| Crystal | Functional | Remark | Result |
|---|---|---|---|
| reaction Ir(CH2CHCHCH2)(Cp)* → Ir(cyclo[CCHCHCHCH])(CH2CHCHCH2)* + H* on Ir(211) | optB88-vdW//rev-vdW-DF2 | the same calculation in rev-vdW-DF2 missed its lab check; the barrier may be far too high, as the path may not begin at the reactant's lowest pose; DFT didn't follow the whole path | reaction barrier measured from the adsorbed reactant 0.74 eV; transition-state energy referenced to the vapour-phase reactant -3.55 eV |
| the reaction CH2C* → CHC* + H* on Si-terminated HfSi(210) (axes b < c < a) | RPBE//rev-vdW-DF2 | - | reaction barrier measured from the adsorbed reactant 1.21 eV |